{"compound": "ordered In0.75Ga0.25Se", "space_group": "P3m1, No. 156", "method": "Meep, on r2SCAN with the gap of HSE06", "wire-grid PER at 248 nm [dB]": 37.5, "pass-axis transmittance of the wire grid at 248 nm [%]": 43}